ωB97X-D3(BJ) gives the gas-phase abstraction TiCpCl3 + SiCl3 → TiCpCl2 + SiCl4 a reacting Ti-Cl bond length in reactant 1 of 2.21 angstrom, a Mayer bond order (MBO) of the reactive Ti–Cl bond in the first reactant of 1.14 and a Hirshfeld charge of Ti in the first reactant of 0.35 e.